## manganese(II) sulfide (MnS) (space group R3̄m)
GGA-PBE results
largest normal-mode wavenumber at the simulation cell's Brillouin-zone center: 282.9 cm-1

## rock-salt zinc oxide (space group Fm3̄m)
PBE+U results
largest normal-mode wavenumber at the simulation cell's Brillouin-zone center: 493.2 cm-1